Task: estimate the PBEsol result for α-titanium (0001) (16.2 Å film).
Answer: average DOS within approximately ±0.2 eV of the Fermi level 1.379 states/eV per atom

Task: estimate the PBE result for TaW (010) (Cmmm) (13.9 Å film).
Answer: average DOS within approximately ±0.2 eV of the Fermi level 0.864 states/eV per atom

Task: estimate the r2SCAN result for fluorite-type cobalt disilicide (111) (Fm-3m) (12.4 Å film).
Answer: average DOS within approximately ±0.2 eV of the Fermi level 0.491 states/eV per atom

Q: What does PBE give for nickel monosilicide (001) (Pmmn) (18.7 Å film)?
A: The average DOS within approximately ±0.2 eV of the Fermi level is 0.351 states/eV per atom.

Q: What does r2SCAN give for GeSi4C (Imm2)?
A: The average DOS within approximately ±0.2 eV of the Fermi level is 0.024 states/eV per atom.

Q: What does RPBE give for a (001) slab of osbornite (titanium nitride) (8.5 Å film)?
A: The average DOS within approximately ±0.2 eV of the Fermi level is 0.530 states/eV per atom.

Task: estimate the RPBE result for Co3Mn (111) (Pm-3m) (7.9 Å film) (remark: doubtful).
Answer: average DOS within approximately ±0.2 eV of the Fermi level 1.836 states/eV per atom

Q: What does LDA give for δ′-dititanium nitride (110) (7.3 Å film)?
A: The average DOS within approximately ±0.2 eV of the Fermi level is 0.905 states/eV per atom.

Q: What does PBEsol give for ordered Hf0.5Zr0.5N (11-20) (P-6m2) (7.9 Å film)?
A: The average DOS within approximately ±0.2 eV of the Fermi level is 0.544 states/eV per atom.

Task: estimate the PBE+U result for the (110) surface of LiCoO2 (P4/mmm) (4.2 Å film).
Answer: average DOS within approximately ±0.2 eV of the Fermi level 0.177 states/eV per atom, near-EF spin polarization -32.27 % and largest atomic spin magnetic moment 3.013 Bohr magnetons

Q: What does r2SCAN give for hexagonal close-packed lanthanum?
A: The average DOS within approximately ±0.2 eV of the Fermi level is 1.723 states/eV per atom and the average band velocity magnitude at EF is 3.833 10⁵ m/s.

Task: estimate the r2SCAN result for a (10-10) slab of breithauptite (nickel antimonide) (6.9 Å film).
Answer: average DOS within approximately ±0.2 eV of the Fermi level 0.888 states/eV per atom